Computed values

adsorbate-free Ir (111) facet, surface Ir atom (bonded to 9 Ir, and to N of the adsorbate; 0.1 Å above the adsorbate-free surface's top heavy atom) beside reacted SiH2(NHtBu)2 (split into C8H20N2Si (on Ir) and 2 × H (on Ir)), surface coverage 0.63 nm⁻² / r2SCAN ΔSCF on r2SCAN+rVV10 geometries (remark: its lab check passed, but had no case like this; other products may be lower) / core-level Ir 4f7/2 binding energy (from the Fermi level, calibrated to one measured line) 60.63 eV / core-level Ir 4f7/2 binding-energy shift (relative to the substrate's own line) -0.18 eV / initial-state part of the Ir 4f7/2 shift (relative to the substrate's own line) -0.26 eV / final-state (screening) part of the Ir 4f7/2 shift (relative to the substrate's own line) 0.08 eV